Calculated properties

SnSSe, sheet
functional: DFT-LDA
remark: doubtful
VBM depth below vacuum: 6.18 eV

Bi4 Sb2 Te9, two-dimensional structure
functional: HSE
VBM depth below vacuum: 5.43 eV

Pt1 S6 Ti1 Zr1, two-dimensional structure
functional: HSE
VBM depth below vacuum: 6.64 eV

InS, sheet, -0.5% biaxial strain in its plane
functional: rSCAN
VBM depth below vacuum: 6.01 eV

Mg1 P2 S6 Sn1, two-dimensional structure
functional: DFT-LDA
VBM depth below vacuum: 5.77 eV

MoSe2, sheet
functional: HSE06@PBE
VBM depth below vacuum: 5.39 eV

Bi6 S1 Se4 Te4, two-dimensional structure
functional: PBEsol0
remark: doubtful
VBM depth below vacuum: 6.47 eV

Ga2 In2 S1 Se3, two-dimensional structure
functional: HSE06@PBE
remark: doubtful
VBM depth below vacuum: 6.43 eV

Cd1 Cl4 Mg1, two-dimensional structure, +2% uniaxial strain in its plane, at right angles to a shortest lattice vector
functional: GGA-PBEsol
VBM depth below vacuum: 7.83 eV

In2 Sb4 Te9, two-dimensional structure
functional: RPBE
VBM depth below vacuum: 4.66 eV

Mo1 S5 Se1 W2, two-dimensional structure
functional: DFT-LDA
remark: doubtful
VBM depth below vacuum: 6.06 eV

Bi1 Sb1 Se3, two-dimensional structure, +2.25% biaxial strain in its plane
functional: GGA-PBEsol
VBM depth below vacuum: 5.80 eV